Computed values

At the LAK on r2SCAN geometries level, heavily lead-doped GaAs (F-43m, 1.4×10²¹ dopant atoms/cm³ on 6.25% of the gallium sites) (neutral dopants in a periodic supercell, undoped r2SCAN lattice parameters, without SOC) (remark: not checked against measurements; its carriers are neither clearly free nor bound) shows a calculated band centre of the majority-spin Pb s impurity band in the band gap above the VBM of 1.19 eV, a calculated lower band edge of the majority-spin Pb s defect band within the gap, above E_V of 0.82 eV, a calculated upper edge of the majority-spin Pb s in-gap level relative to the VBM of 1.32 eV, a fractional occupation of the majority-spin Pb s level within the gap of 96 % and a Pb weight of the majority-spin Pb s gap level of 27 %.